DFT results

gaseous Li(OH)⁻, doublet, anion of: hydroxolithium
functional: ωB97X-D3(BJ)
remark: more diffuse functions might bind the anion more
Hirshfeld charge q(Li): -0.39 e
Hirshfeld charge on the OH ligand: -0.61 e
Hirshfeld spin density on Li: 0.99
Hirshfeld spin population on the hydroxo ligand: 0.01

clean cobalt (0001) surface, reaction Ru(tmm)(CO)3 → C7H5O3Ru* + H* (by C-H scission; Ru(tmm)(CO)3 = tricarbonyl(trimethylenemethane)ruthenium) at a full inhibitor layer of butanethiol (bound by BuSH → C4H9S* + ½ H2; 6.1 per nm²), 1.47 nm² supercell, gas pressure 10 Pa
functional: transition-state theory on optB88-vdW//r2SCAN+rVV10
remark: not checked against measurements; from a constrained structure, not a true saddle; the final products' energy is unknown; the inhibitors move aside, over an unknown barrier; the top may be a constrained point on the way into the layer; with estimated vibrations
base-10 logarithm of the per-site net rate in s⁻¹ at 150 °C, assuming no competing reactions: -77.8
base-10 logarithm of the per-site net rate in s⁻¹ at 250 °C, assuming no competing reactions: -63.2
base-10 logarithm of the per-site net rate in s⁻¹ at 350 °C, assuming no competing reactions: -53.2

amorphous InGaZnO4 (a-InGaZnO4), Zn atom (with a share of the trapped electrons; neighbours O at 2.01, 2.01 and 2.26 Å; nearest metal Zn at 2.44 Å; 2.42 Å from the defect) at an O vacancy (charge 0; the missing O was bonded to 1 Ga and 2 Zn; nearest metals Zn at 1.8 Å, Zn at 2.4 Å, Ga at 3.5 Å, Zn at 3.6 Å and Zn at 3.6 Å)
functional: HSE06 on r2SCAN geometries
remark: such values missed their lab check; a learned potential made the glass; it may ionize in a larger cell; includes a lasting rearrangement of the glass
nuclear quadrupole coupling constant C_Q of ⁶⁷Zn: 23.7 MHz
electric field gradient asymmetry parameter: 0.32

the gas-phase reaction P(vinyl)3 → PH(vinyl)2 + C2H2
functional: ωB97M-V//PBE0-D3(BJ) in PySCF
remark: not checked against measurements
one-step enthalpic barrier at 298 K: 292.6 kJ mol⁻¹

slab model of the monoclinic Hf0.5Zr0.5O2 (100) surface (P21/c, free-standing, 6 cation layers), ordering: alternating Hf/Zr planes, biaxial strain: -1.5%, adsorbates: none
functional: HSE06 on r2SCAN+rVV10 geometries
remark: this method missed its lab check; the k-mesh can miss a band edge
mean bulk-based ionization potential (IP) of the top and bottom surfaces: 8.52 eV

beta-brass (CuZn), (111)-oriented single crystal, current in the (111) plane at 90° to [10-1], completely diffuse boundary scattering at the surfaces
functional: r2SCAN + a Boltzmann size-effect model
remark: not checked against measurements; its bulk resistivity comes from a calculation that missed its lab check
295 K resistivity of a square nanowire, 5 nm × 5 nm cross-section: 17.0 μΩ·cm
295 K resistivity of a square nanowire, 10 nm × 10 nm cross-section: 10.5 μΩ·cm
295 K resistivity of a square nanowire, 20 nm × 20 nm cross-section: 7.14 μΩ·cm

a-In–Ga–Zn–O with cation ratio In:Ga:Zn = 10:1:1, In atom (bonded to 6 O; 3.30 Å from the defect) at interstitial H (charge +1; as a hydroxyl; nearest metals Ga at 2.4 Å, In at 2.6 Å, In at 2.9 Å, In at 3.1 Å and In at 3.3 Å)
functional: LAK on r2SCAN geometries
remark: such values missed their lab check, which had only other elements; a learned potential made the glass; includes a lasting rearrangement of the glass
¹¹⁵In nuclear quadrupole coupling constant (C_Q): 323 MHz

Ir (Fm-3m), exchange of a solute Mg atom with a neighboring Ir vacancy, jump distance 2.72 Å, fractional displacement (0, 0.5, 0.5)
functional: PBEsol + a wind-force scattering model
remark: the same calculation in r2SCAN missed its lab check; its sign is often wrong in transition metals
K (= Z*_w·ρ, j ∥ jump direction, negative along the electron flow): 28 μΩ·cm

α-cristobalite SiO2(101) surface with 4.9 Si-H groups per nm², reaction aniline → NHPh* + H* (by N-H scission, opening one of the surface's Si-O bonds), 1.63 nm² supercell, gas pressure 10 Pa
functional: transition-state theory on optB88-vdW//r2SCAN+rVV10
remark: r2SCAN+rVV10 missed its lab check on sticking probabilities; the product can fall back, so it assumes a further step that takes 1 s; with estimated vibrations
base-10 logarithm of the per-site net rate in s⁻¹ at 150 °C, assuming no competing reactions: -24.7
base-10 logarithm of the per-site net rate in s⁻¹ at 250 °C, assuming no competing reactions: -22.6
base-10 logarithm of the per-site net rate in s⁻¹ at 350 °C, assuming no competing reactions: -21.1
base-10 logarithm of the per-site net rate in s⁻¹ at 450 °C, assuming no competing reactions: -20.1

overlayer of O atoms on C49-TiSi2(021) (Si termination, a < c < b), 1.36 nm² surface supercell
functional: optB88-vdW//rev-vdW-DF2
remark: not checked against measurements; the surface itself rearranges; may be far too high, as forms that rebuild the surface were set aside
average formation energy per adsorbate at a coverage of 14.7 nm⁻², relative to gas-phase O2: -3.80 eV
average formation energy per adsorbate at a coverage of 16.9 nm⁻², relative to gas-phase O2: -3.81 eV

Si substituting for Al at the RuAl(110)/N-terminated TiN(111) coincidence interface, optimal segregation site, A = 1.64 nm² per solute, coincidence lattice of 13:21 surface meshes, azimuthal rotation 11.3°, TiN strained by 1.7% and -1.2%
functional: DFT (r2SCAN)
remark: an idealized interface, with no sites tried inside the TiN
distance from the Si solute to the nearest Ru atom: 2.44 angstrom
distance from the Si solute to the nearest Al atom: 2.91 angstrom
atoms-in-molecules (AIM) charge of the Si solute atom: 0.59 e
V_Voronoi of the Si solute: 12.6 Å^3

Si(111), with one H on each top Si atom, after adsorbing 2.6 HF per nm², 1.15 nm² cell
functional: HSE06//r2SCAN+rVV10
remark: a rebuilt layer, which a real surface needn't reach; r2SCAN+rVV10 missed its lab check on level shifts
ΔV_vac relative to the unmodified surface, referenced to the bulk-like potential in the slab interior: 0.55 eV

ion-pair production in the gas phase (e + BH2(OH) → BH2⁺ + OH⁻ + e)
functional: ωB97M-V//ωB97X-D3(BJ)
remark: not checked against measurements
thermochemical threshold E_th(0 K): 12.98 eV

N/Ti-terminated TiN(100) with adsorbed Ti(HF)(NH)F
functional: r2SCAN+rVV10//rev-vdW-DF2
remark: the same calculation in rev-vdW-DF2 missed its lab check; some starts fell apart, so it may be short-lived
formation energy relative to Ti(s), HF(g), NH3(g) and H2(g): -3.31 eV

Si-C cleavage by OH⁻(aq) in Si(OH)3-CH2SiH3 (cluster model for SiC or SiCO), no further explicit waters, etchant at 1 mol/L, associative path
functional: ωB97M-V/C-PCM//B3LYP-D4
remark: this method missed its lab check; with so few waters the separated reactants lie too high, so the etchant seems too reactive
ΔG of the reactant complex vs. separated reactants (25 °C): -64.6 kJ mol⁻¹
G_rel of the 1st TS (forming Si–O bond, 25 °C, zero at separated reactants): -11.9 kJ mol⁻¹
relative Gibbs energy of the intermediate adduct (25 °C, separated reactants taken as zero): -40.3 kJ mol⁻¹
Gibbs free energy of TS2 (Si–C bond cleavage with H transfer) relative to the separated reactants at 25 °C: 5.0 kJ mol⁻¹
Gibbs energy ΔG of the post-reactive complex relative to the reactants at infinite separation (25 °C): -129.4 kJ mol⁻¹

bare Cu(111), ordered monolayer of the amine C10H6F17N (R-NH2 → RNH2*, R = 1H,1H,2H,2H-perfluorodecyl), 3.64 molecules per nm², 2 per cell
functional: r2SCAN+rVV10 on rev-vdW-DF2 geometries
remark: this kind of calculation missed its lab check; such changes were mostly too negative
WF shift vs. uncoated substrate: -1.44 eV